DFT results

At the AM05 level, Rh2NiAl (P4/mmm, tetragonal) (remark: doubtful: it includes the strain energy of another functional's geometry) shows an E_form of -0.51 eV per atom. At the rVV10 level, K2ThI5Br (Cm, monoclinic) shows an E_form of -1.74 eV per atom. At the GAM level, K3Cu3P2 (R-3m) (remark: doubtful: it includes the strain energy of another functional's geometry) shows an E_form of -0.16 eV per atom. According to DFT-PBEsol, InAlBP3 (Pmn21) has an E_form of -0.20 eV per atom. According to r2SCAN+SOC, ordered Hg0.25Cd0.75S0.5Te0.5 (P3m1, trigonal) has an E_form of -0.54 eV per atom. According to MACE-MPA-0 (machine-learned potential), Ba3Sr4O7 (Immm) has an E_form of -2.71 eV per atom. At the OFR2 level, InGeSb2 (R-3m, rhombohedral) shows an E_form of 0.06 eV per atom. According to DFT-r2SCAN, Ga2AlN2Sb (P3m1, trigonal) has an E_form of -0.53 eV per atom. According to DFT-HSE06, TaVN (P31m) (remark: doubtful: it includes the strain energy of another functional's geometry) has an E_form of -1.00 eV per atom. According to PET-OMat-S (machine-learned potential), HfCu6Ga (P4/mmm, tetragonal) has an E_form of -0.03 eV per atom. According to DFT-r2SCAN, Ta2Ti3C2N3 (P3m1, trigonal) has an E_form of -1.03 eV per atom. At the PET-OMat-S (machine-learned potential) level, ordered GaP0.6Sb0.4 (I-4m2, tetragonal) shows an E_form of -0.25 eV per atom. According to DFT (LDA), ordered Mg0.8Zn0.2S0.2Se0.2Te0.6 (Cm, monoclinic) (remark: doubtful: it includes the strain energy of another functional's geometry) has an E_form of -0.89 eV per atom. According to DFT-HSE06, Ir2CuAl (P4mm, tetragonal) has an E_form of -0.26 eV per atom. At the DFT (LDA) level, InAlO3 (R-3, rhombohedral) shows an E_form of -2.67 eV per atom. At the DFT (LDA) level, Sb3AlSe2S2Te2 (Cm, monoclinic) (remark: doubtful: it includes the strain energy of another functional's geometry) shows an E_form of -0.34 eV per atom. At the r2SCAN+SOC level, ScPtPd2 (P4/mmm, tetragonal) shows an E_form of -0.96 eV per atom. According to DFT-PBEsol, Cs2K2BeSb2 (R-3m, rhombohedral) has an E_form of -0.33 eV per atom. According to RPA@r2SCAN, zinc-blende Si0.5Ge0.5 has an E_form of 0.00 eV per atom. At the DFT-PBEsol level, BeMgSn2As4 (I-42m) shows an E_form of -0.20 eV per atom. At the DFT-PBEsol level, B4P2AsSb (Pmm2) shows an E_form of -0.05 eV per atom. At the PET-OMAD-S (machine-learned potential) level, Be4CdTe5 (I-4m2, tetragonal) shows an E_form of -0.33 eV per atom. At the DFT-PBEsol level, Hf3Ta2NbC6 (P-3m1, trigonal) shows an E_form of -0.87 eV per atom. According to BEEF-vdW, Ti2WB2 (P4/mbm, tetragonal) has an E_form of -0.64 eV per atom.